DFT results

## unsupported (100) slab of rutile TiO2 (space group P42/mnm) containing 6 cation layers, 2 by 2 cell, each surface having taken up 1 H2O for every 54 Å²
LDA on r2SCAN+rVV10 geometries results
remark: not checked against measurements; these methods wrongly put other TiO2 phases below rutile
energy relative to the bulk rutile (P42/mnm) phase and free H2O at 0 K: 171.5 meV per cation